DFT results

Task: estimate the BEEF-vdW on rescaled rev-vdW-DF2 geometries result for I in place of one Ni atom 3.3 Å below the Ni/Si-terminated NiSi(010) surface (axes b < a < c) (remark: the same calculation in rev-vdW-DF2 missed its lab check on pure metals; metastable, as a structure with a displaced host atom lies over 1 eV lower).
Answer: substitution energy (I taken from gaseous HI minus ½ H2, Ni returned to ferromagnetic solid Ni) 5.95 eV

Task: estimate the r²SCAN+rVV10 on rescaled rev-vdW-DF2 geometries result for Nb substituted for one Ti atom 0.2 Å below the TiN(100) surface (remark: the same calculation in rev-vdW-DF2 missed its lab check on pure metals).
Answer: substitution energy (Nb taken from solid Nb, Ti returned to solid Ti) 1.44 eV

Q: What does rev-vdW-DF2 give for Pd in place of one Co atom 1.9 Å below the ferromagnetic Co(0001) surface (remark: this method missed its lab check on pure metals)?
A: The substitution energy (Pd taken from solid Pd, Co returned to ferromagnetic solid Co) is 0.49 eV and the segregation energy (from the like site 4.0 Å deep, negative if this site is favored) is 0.12 eV.

Q: What does r²SCAN+rVV10 on rescaled rev-vdW-DF2 geometries give for one hafnium atom incorporated on the silicon sublattice of CoSi₂ at 3.8 Å below the Co/Si-terminated (110) face (remark: the same calculation in rev-vdW-DF2 missed its lab check on pure metals)?
A: The substitution energy (Hf taken from solid Hf, Si returned to solid Si) is 0.50 eV.

Task: estimate the rev-vdW-DF2 result for In in place of one Si atom 5.0 Å below the Si/Ti-terminated TiSi(210) surface (axes b < c < a) (remark: this method missed its lab check on pure metals).
Answer: substitution energy (In taken from gaseous InH3 minus 3/2 H2, Si returned to solid Si) 0.16 eV

Task: estimate the RPBE on rescaled rev-vdW-DF2 geometries result for one Mo-for-Al substitution 5.7 Å deep in NiAl(100) with Al termination (remark: the same calculation in rev-vdW-DF2 missed its lab check on pure metals; the clean slab may be magnetic).
Answer: substitution energy (Mo taken from solid Mo, Al returned to solid Al) 2.30 eV

Q: What does rev-vdW-DF2 give for one tin atom incorporated on the titanium sublattice of Ti₅Si₃ at 0.2 Å below the Si/Ti-terminated (0001) face (remark: this method missed its lab check on pure metals)?
A: The substitution energy (Sn taken from solid α-Sn, Ti returned to solid Ti) is 0.06 eV and the segregation energy (from the like site 5.1 Å deep, negative if this site is favored) is -1.97 eV.

Q: What does BEEF-vdW on rescaled rev-vdW-DF2 geometries give for Sn at one Si site 0.3 Å deep in the Si-terminated C49-TiSi₂(021) slab (axes a < c < b) (remark: the same calculation in rev-vdW-DF2 missed its lab check on pure metals; the real surface would probably be partly covered by its own adatoms)?
A: The substitution energy (Sn taken from solid α-Sn, Si returned to solid Si) is -0.46 eV and the segregation energy (from the like site 5.1 Å deep, negative if this site is favored) is -1.91 eV.

Q: What does BEEF-vdW on rescaled rev-vdW-DF2 geometries give for Ir substituting for one Pd atom in the first layer of the Pd(111) surface (remark: the same calculation in rev-vdW-DF2 missed its lab check on pure metals)?
A: The substitution energy (Ir taken from solid Ir, Pd returned to solid Pd) is 0.93 eV and the segregation energy (from the like site 4.5 Å deep, negative if this site is favored) is 0.45 eV.

Task: estimate the RPBE on r²SCAN geometries result for B-for-W substitution in amorphous WSi₂ (mean over sites) (remark: not checked against measurements; a learned potential made the glass).
Answer: substitution energy (against bulk B and bulk W) 1.74 eV

Task: estimate the PBEsol on r²SCAN geometries result for Ge-for-Ta substitution in amorphous TaC (mean over sites) (remark: not checked against measurements; a learned potential made the glass).
Answer: substitution energy (against bulk Ge and bulk Ta) 3.45 eV

Q: What does BEEF-vdW on rescaled rev-vdW-DF2 geometries give for H substituting for one Rh atom 0.7 Å beneath the stepped Rh(211) surface (H sits at the side of the vacancy, whose formation is included) (remark: the same calculation in rev-vdW-DF2 missed its lab check on pure metals)?
A: The substitution energy (H taken from gaseous ½ H2, Rh returned to solid Rh) is 0.79 eV and the segregation energy (from the like site 4.5 Å deep, negative if this site is favored) is -1.09 eV.

Q: What does rev-vdW-DF2 give for Nb substituting for one Mo atom in the first layer of the Mo(100) surface (remark: this method missed its lab check on pure metals; a whole plane shifted sideways, so it may depend on the slab's size)?
A: The substitution energy (Nb taken from solid Nb, Mo returned to solid Mo) is -0.50 eV and the segregation energy (from the like site 4.6 Å deep, negative if this site is favored) is -0.29 eV.

Q: What does RPBE on rescaled rev-vdW-DF2 geometries give for one Zr-for-Si substitution 3.2 Å deep in Mo₃Si(110) with Si termination (remark: the same calculation in rev-vdW-DF2 missed its lab check on pure metals)?
A: The substitution energy (Zr taken from solid Zr, Si returned to solid Si) is 2.22 eV.

Task: estimate the RPBE on rescaled rev-vdW-DF2 geometries result for the Nb_Ni substitutional defect 0.7 Å beneath the Ni-terminated (100) surface of δ-Ni₂Si (axes b < a < c) (remark: the same calculation in rev-vdW-DF2 missed its lab check on pure metals; the clean slab may be magnetic; a host atom moved far off its site).
Answer: substitution energy (Nb taken from solid Nb, Ni returned to ferromagnetic solid Ni) 1.33 eV

Task: estimate the r²SCAN+rVV10 on rescaled rev-vdW-DF2 geometries result for In substituted for one N atom in the top plane of the N-terminated ε-TaN(101̄1) surface (In relaxes off the site) (remark: the same calculation in rev-vdW-DF2 missed its lab check on pure metals; metastable, as the impurity lies lower away from the site).
Answer: substitution energy (In taken from gaseous InH3 minus 3/2 H2, N returned to gaseous NH3 minus 3/2 H2) -0.17 eV

Q: What does RPBE on rescaled rev-vdW-DF2 geometries give for Sc substituting for one Ru atom in the first layer of the Ru(101̄0) surface (remark: the same calculation in rev-vdW-DF2 missed its lab check on pure metals)?
A: The substitution energy (Sc taken from solid Sc, Ru returned to solid Ru) is -1.75 eV and the segregation energy (from the like site 4.6 Å deep, negative if this site is favored) is -1.52 eV.

Task: estimate the r²SCAN+rVV10 on rescaled rev-vdW-DF2 geometries result for Sc substituting for one Zr atom at a depth of 4.6 Å in Si-terminated ZrSi₂(021) (axes c < a < b) (remark: the same calculation in rev-vdW-DF2 missed its lab check on pure metals).
Answer: substitution energy (Sc taken from solid Sc, Zr returned to solid Zr) 0.41 eV

Q: What does r²SCAN+rVV10 on rescaled rev-vdW-DF2 geometries give for one niobium atom incorporated on the ruthenium sublattice of RuAl at 4.2 Å below the Al/Ru-terminated (110) face (remark: the same calculation in rev-vdW-DF2 missed its lab check on pure metals; the slab may have a lower magnetic state)?
A: The substitution energy (Nb taken from solid Nb, Ru returned to solid Ru) is 0.49 eV.

Q: What does BEEF-vdW on rescaled rev-vdW-DF2 geometries give for one hydrogen atom incorporated in MnP-type RhSi at the rhodium lattice site 3.3 Å below the (011) surface terminated by silicon (axes b < a < c, H sits at the side of the vacancy, whose formation is included) (remark: the same calculation in rev-vdW-DF2 missed its lab check on pure metals)?
A: The substitution energy (H taken from gaseous ½ H2, Rh returned to solid Rh) is 3.03 eV.

Task: estimate the RPBE on rescaled rev-vdW-DF2 geometries result for one Rh-for-Si substitution 4.2 Å deep in TaSi₂(101̄2) with Si termination (remark: the same calculation in rev-vdW-DF2 missed its lab check on pure metals).
Answer: substitution energy (Rh taken from solid Rh, Si returned to solid Si) 1.07 eV

Task: estimate the PBEsol on r²SCAN geometries result for Au on Ru's site in amorphous Ru46W28N26 (mean over sites) (remark: not checked against measurements; a learned potential made the glass; only 2 sites gave a value).
Answer: substitution energy (against bulk Au and bulk Ru) 0.64 eV

Q: What does r²SCAN+rVV10 on rescaled rev-vdW-DF2 geometries give for substitutional Pd at a site 2.2 Å below the Nb(110) surface (remark: the same calculation in rev-vdW-DF2 missed its lab check on pure metals)?
A: The substitution energy (Pd taken from solid Pd, Nb returned to solid Nb) is -0.37 eV and the segregation energy (from the like site 4.6 Å deep, negative if this site is favored) is 0.57 eV.

Task: estimate the RPBE on r²SCAN geometries result for Re on Ni's site in amorphous Ni55W45 (mean over sites) (remark: not checked against measurements; a learned potential made the glass).
Answer: substitution energy (against bulk Re and bulk Ni) 0.29 eV